Simulation summary

Task: estimate the r2SCAN+rVV10 shifted to the HSE06 gap result for YDy2Na3Te6 [C2/m].
Answer: refractive index at 589 nm (perpendicular to the ab plane) 2.72, refractive index at 589 nm (along b) 3.02 and refractive index at 589 nm (along a) 3.02

Q: What does r2SCAN shifted to the HSE06 gap give for TmAc3P2N6 [P-3m1]?
A: The refractive index at 589 nm (across c) is 2.79 and the refractive index at 589 nm (along c) is 2.82.

Q: What does r2SCAN+rVV10 shifted to the HSE06 gap give for PuAg2Br8 [C2/m]?
A: The refractive index at 589 nm (at 33° from c) is 1.63, the refractive index at 589 nm (along b) is 2.06 and the refractive index at 589 nm (at 55° from a) is 2.66.

Task: estimate the r2SCAN+rVV10 shifted to the HSE06 gap result for RbPH [P1].
Answer: refractive index at 589 nm (at 36° from b) 1.86, refractive index at 589 nm (at 9° from a) 1.88 and refractive index at 589 nm (at 47° from c) 2.11

Task: estimate the r2SCAN+rVV10 shifted to the HSE06 gap result for LaPb2NaS4 [I4/mmm].
Answer: refractive index at 589 nm (across c) 3.61 and refractive index at 589 nm (along c) 3.57

Task: estimate the r2SCAN+rVV10 shifted to the HSE06 gap result for SnP2Se6 [R3].
Answer: refractive index at 589 nm (across c) 3.55 and refractive index at 589 nm (along c) 3.09

Task: estimate the r2SCAN shifted to the HSE06 gap result for NaLi2Sc3S6 [C2/m].
Answer: refractive index at 589 nm (at 35° from c) 2.42, refractive index at 589 nm (along b) 2.63 and refractive index at 589 nm (at 49° from a) 2.63

Task: estimate the r2SCAN shifted to the HSE06 gap result for Fe2Cu10Sb4S13 [I-42m].
Answer: refractive index at 589 nm (across c) 4.03 and refractive index at 589 nm (along c) 3.80

Q: What does r2SCAN shifted to the HSE06 gap give for RhTlLi2F6 [C2/c]?
A: The refractive index at 589 nm (at 6° from a) is 1.65, the refractive index at 589 nm (along b) is 1.70 and the refractive index at 589 nm (nearly perpendicular to the ab plane) is 1.73.

Q: What does r2SCAN+rVV10 shifted to the HSE06 gap give for UNaRb2Se4 [P2/m]?
A: The refractive index at 589 nm (at 53° from c) is 2.29, the refractive index at 589 nm (at 36° from a) is 2.61 and the refractive index at 589 nm (along b) is 2.76.

Task: estimate the r2SCAN+rVV10 shifted to the HSE06 gap result for XeNO3F [P21/c].
Answer: refractive index at 589 nm (at 34° from c) 1.68, refractive index at 589 nm (along b) 1.74 and refractive index at 589 nm (at 33° from a) 2.16

Q: What does r2SCAN+rVV10 shifted to the HSE06 gap give for KFr2Br3 [P-3m1]?
A: The refractive index at 589 nm (across c) is 1.67 and the refractive index at 589 nm (along c) is 1.68.